First-principles data

Within r²SCAN, chalcopyrite cadmium germanium phosphide (No. 122) is found to have a length of lattice vector a of 5.761 angstrom, a length of lattice vector c of 10.83 angstrom, a mass per unit volume of 4.564 g/cc, an average distance from each atom to its closest neighbor of 2.393 angstrom and an average distance from Cd to its 4 nearest neighbors of 2.566 angstrom. Experimentally, it has a = 5.741, c = 10.775 Å (chalcopyrite, 298 K) and a density of 4.48 g/cm³ (chalcopyrite).
CuAsS (No. 31) was studied in HSE06, where its calculated energy gap equals 0.00 eV.
GdAsO4 (I41/amd) (+1.12% shear strain between [110] and [001]) was studied in r²SCAN, where its magnetic moment per atom equals 1.17 μ_B/atom.
BaGaSi (No. 187) was studied in HSE06, where its D(E) averaged from about 0.4 eV below to about 0.4 eV above EF equals 0.371 states/eV per atom.